{"formula": "Ca2CN2H2", "sg": "P-3m1, No. 164", "xc": "AM05", "formation energy [eV per atom]": -0.82}
{"formula": "Ag3NiRh2", "sg": "C2/m, No. 12", "xc": "HSE06", "formation energy [eV per atom]": 0.15}
{"formula": "CdSnTe2", "sg": "R3m, No. 160", "xc": "PBEsol", "formation energy [eV per atom]": -0.14}
{"formula": "Au3PS4", "sg": "P-43m, No. 215", "xc": "PBEsol", "formation energy [eV per atom]": 0.06}